DFT results

TPSS run on orthorhombic ordered Sn₀.₅Ge₀.₅S (Pmn2₁) finished: calculated band-gap energy = 0.9 eV